Computed values

At the scalar-relativistic MP2 level, an isolated neutral Be–Ga atom pair (lowest-energy state found, zero impact parameter, as a function of c.m. collision energy) (remark: not checked against measurements) shows a r_min at 1000 eV of 0.3024 Å and a r_min at 3000 eV of 0.1835 Å.
At the r2SCAN-D4//ωB97X-D3(BJ) level, the gas-phase dissociative electron attachment e⁻ + Hf(CF3)Cl3 → HfCl3⁻ + CF3 (remark: not checked against measurements) shows an Eth (thermochemical, 0 K) of 1.88 eV.
According to LAK + Landauer transport, the CsCl-type RuAl(110) / CsCl-type IrAl(110) junction (layers bottom-up, max. strain 0.2%, close-packed directions parallel) (remark: the same calculation in r2SCAN missed its lab check on sharp joins of pure metals; an idealized interface) has an area-specific resistance of 4.69 fΩ m², an average electron reflection probability R from the lower RuAl side of 89.3 %, a mean electron reflection probability, upper IrAl side of 48.6 % and a Landauer conductance per unit area of 0.1468 ×10¹⁵ S/m².
According to r²SCAN, F_i in a-In-Ga-Zn-O (In:Ga:Zn = 2:2:1) (fluorine incorporated as fluoride, bridging two gallium atoms at 1.96 and 2.15 Å, defect charge -1) (remark: a learned potential made the glass) has a highest local vibrational mode frequency of the defect (harmonic, frozen host) of 384 1/cm and a net Bader charge of that fluorine atom of -0.81 e.